DFT results

Mg2SrZn6 (Immm) | r²SCAN | volume 20 Å³ per atom
Cu2Ni7 (P-62m) | HSE06 (remark: doubtful) | volume 11 Å³ per atom
BaNaSbZn (F-43m) | LDA | mean electron mass 0.18 electron masses
AuCu4In3Ni4 (P3m1), under an applied pressure of 3 GPa | PBEsol | lattice constant a 4.208 Å | lattice constant c 10.44 Å | density 10.69 g/cm³ | mean distance to the nearest neighbour 2.528 Å | mean distance from the Au site to its 14 nearest neighbours 2.755 Å
CsF6GaHg (P312), +3% shear deformation between [11-20] and [1-100] | SCAN0 | calculated band gap 6.2 eV
MoTaSnS6 (Cm) | HSE06 | calculated band gap 0.0 eV
AlC2GeTi4 (P-6m2) | HSE06 | density of states within about 0.2 eV of the Fermi level 0.285 states/eV per atom | shear modulus (Hill average) 132.4 GPa | Young's modulus (Hill average) 312.2 GPa | elastic constant C11 345.7 GPa | elastic constant C12 74.23 GPa | elastic constant C13 74.01 GPa
Mg3S6Te2Zn5 (P3m1) | PBEsol | energy of formation -0.9 eV per atom
Ti2WGe2 (P4/mbm) | rev-vdW-DF2 | lowest optical phonon at the zone centre (negative if imaginary) 81.69 cm⁻¹
Cl6Cs2HgPb (Fm-3m) | TASK | calculated band gap 2.2 eV
CrB-type scandium monosilicide, under an applied pressure of 4 GPa | vdW-DF | density of states within about 0.2 eV of the Fermi level 0.528 states/eV per atom | mean Fermi velocity 4.177 10⁵ m/s
Fe2Mn3Nb (P4/mmm) | r²SCAN | density 7.357 g/cm³ | mean distance to the nearest neighbour 2.614 Å | lattice constant a 3.142 Å | lattice constant c 8.448 Å | mean distance from the Mn site to its first shell of neighbours 2.600 Å
C6H5IN2 (P-1) | optB88-vdW (remark: doubtful) | mean electron mass 4.11 electron masses
C14H4S12 (P21), uniaxially strained by -1.6% along [100] | GW (G₀W₀@r²SCAN) | calculated band gap 3.0 eV
CdSSe2Zn2 (Imm2) | HSE06 | calculated smallest direct gap 2.255 eV
GaN6Sc5 (P4/mmm) | r²SCAN | lattice constant a 3.170 Å | lattice constant c 13.36 Å | density 4.682 g/cm³ | mean distance to the nearest neighbour 2.192 Å